Relaxed structures from a DFT study of vanadium (V, which isn't a vacancy) on Si's site next to interstitial F in SiC (P63mc); 4H polytype, on the hexagonal site of Si

They can include metastable forms, forms that only their symmetry keeps from distorting, and reference structures, such as a clean host or a free molecule. Many lattices were held, and may come from another functional. Learned potentials proposed many of the starting structures, and made any amorphous part.

A supercell with the defect (80 C, 1 F, 79 Si and 1 V atoms, charge -1, net moment 1 μB), relaxed in HSE06:
161
Lattice="-6.1558 10.6622 0 7.6948 -2.6655 -10.0772 -12.3116 -5.3311 0" pbc="T T T"
Si 0.002 -5.329 -10.069
Si -7.692 -2.669 -10.075
Si -1.537 -2.668 -10.075
Si -6.159 -0.001 -10.074
Si -3.08 -0.001 -10.074
Si -4.616 2.671 -10.075
Si -1.536 2.664 -10.076
Si 1.543 2.663 -10.074
C -10.903 2.686 -8.274
C -7.565 2.684 -8.274
C -6.164 -5.322 -8.192
C -3.079 -5.241 -8.245
C -7.686 -2.682 -8.186
C -4.624 -2.654 -8.187
C 1.536 -2.66 -8.187
C 4.594 -2.665 -8.191
C -1.531 -2.65 -8.186
C -9.233 -0.105 -8.204
C -6.152 -0.009 -8.185
C -3.077 0.001 -8.185
C -0.001 -0.002 -8.187
C 3.077 -0.003 -8.188
C 1.532 2.647 -8.186
C -4.593 2.67 -8.185
C -1.533 2.661 -8.186
C -6.144 5.348 -8.186
C -3.076 5.332 -8.187
C -0.005 5.316 -8.189
Si -4.606 -6.216 -7.555
Si -6.155 -3.563 -7.558
Si 0 -3.551 -7.557
Si -3.079 -3.531 -7.573
Si -7.694 -0.908 -7.559
Si -4.621 -0.889 -7.559
Si -1.537 -0.886 -7.558
Si 1.539 -0.888 -7.559
Si 4.621 -0.886 -7.559
V -9.235 1.781 -7.573
Si -6.133 1.769 -7.572
Si -3.07 1.777 -7.558
Si 0 1.768 -7.558
Si 3.08 1.772 -7.56
Si -7.705 4.45 -7.554
Si -4.62 4.449 -7.556
Si -1.54 4.438 -7.561
Si 1.537 4.422 -7.56
Si -3.087 7.11 -7.56
Si -0.024 7.099 -7.575
F -9.236 3.557 -6.928
C -7.707 -6.218 -5.66
C -9.236 -3.557 -5.663
C -6.162 -3.552 -5.658
C -3.08 -3.547 -5.668
C -10.779 -0.908 -5.659
C -7.693 -0.902 -5.659
C -4.62 -0.89 -5.663
C -1.542 -0.888 -5.663
C 1.535 -0.886 -5.663
C -12.32 1.773 -5.669
C -6.15 1.775 -5.666
C -3.077 1.776 -5.664
C -0.004 1.77 -5.663
C -4.605 4.446 -5.658
C -1.537 4.441 -5.666
C -6.15 7.119 -5.658
C -3.08 7.109 -5.664
C -10.834 4.477 -5.615
C -7.633 4.48 -5.614
C -9.237 1.71 -5.547
Si -6.181 -5.318 -5.015
Si -7.694 -2.667 -5.041
Si -4.618 -2.667 -5.043
Si -1.541 -2.667 -5.044
Si -9.236 -0.04 -5.012
Si -6.159 -0.001 -5.043
Si -3.082 -0.001 -5.045
Si -0.004 -0.003 -5.041
Si 3.073 0 -5.04
Si -10.785 2.666 -5.02
Si -7.683 2.668 -5.022
Si -4.616 2.668 -5.043
Si -1.539 2.666 -5.046
Si 1.535 2.657 -5.039
Si -9.234 5.338 -5.031
Si -6.128 5.349 -5.013
Si -3.07 5.332 -5.042
Si 0.003 5.33 -5.045
Si -4.615 8.002 -5.042
Si -1.539 7.998 -5.044
C -10.774 -2.669 -3.15
C -7.695 -2.665 -3.153
C -12.31 0.001 -3.153
C -6.158 0 -3.151
C -3.083 -0.002 -3.157
C -0.004 -0.003 -3.153
C -13.849 2.665 -3.152
C -4.616 2.666 -3.151
C -1.541 2.667 -3.161
C -3.072 5.332 -3.151
C -7.696 7.994 -3.152
C -4.614 7.995 -3.154
C -9.235 -5.33 -3.15
C -4.618 -2.666 -3.149
C -9.235 -0.019 -3.124
C -10.781 2.666 -3.129
C -7.687 2.667 -3.13
C -12.322 5.336 -3.13
C -9.233 5.335 -3.138
C -6.141 5.338 -3.128
Si -10.775 -4.444 -2.52
Si -7.694 -4.435 -2.518
Si -12.314 -1.776 -2.526
Si -9.23 -1.786 -2.51
Si -6.156 -1.777 -2.52
Si -3.077 -1.778 -2.522
Si -13.847 0.889 -2.52
Si -10.771 0.884 -2.513
Si -7.696 0.886 -2.514
Si -4.619 0.889 -2.522
Si -1.546 0.892 -2.534
Si -15.388 3.552 -2.524
Si -12.316 3.559 -2.509
Si -9.233 3.555 -2.515
Si -6.15 3.558 -2.511
Si -3.076 3.555 -2.522
Si -10.774 6.221 -2.514
Si -7.69 6.219 -2.514
Si -4.607 6.221 -2.512
Si -6.155 8.879 -2.526
C -1.554 0.897 -0.653
C -10.774 -4.441 -0.63
C -12.319 -1.773 -0.639
C -9.225 -1.777 -0.627
C -6.152 -1.774 -0.625
C -13.849 0.889 -0.624
C -10.773 0.887 -0.617
C -7.693 0.888 -0.62
C -4.619 0.89 -0.627
C -15.389 3.546 -0.636
C -12.314 3.557 -0.613
C -9.233 3.553 -0.618
C -6.152 3.553 -0.617
C -3.078 3.554 -0.628
C -13.837 6.233 -0.641
C -10.768 6.222 -0.619
C -7.691 6.217 -0.619
C -4.61 6.213 -0.625
C -9.23 8.886 -0.624
C -6.154 8.874 -0.637
Si -10.774 -2.65 -0.013
Si -12.315 -0.002 0.001
Si -6.156 0 0.001
Si -3.08 0.002 -0.005
Si -0.023 -0.004 -0.035
Si -7.694 2.664 0.001
Si -4.615 2.665 0
Si -1.541 2.666 -0.001
Si -15.369 5.33 -0.031
Si -10.771 7.998 0.001
Si -7.692 7.994 0
Si -4.616 7.988 0.001
